r2SCAN + Boltzmann transport predicts that Os [P63/mmc] has an electron-phonon resistivity at 295 K along [100] of 8.43 μΩ-cm, a ρ_c(295 K), phonon-limited of 5.64 μΩ-cm and a directionally averaged electron-phonon resistivity at 295 K of 7.24 μΩ-cm.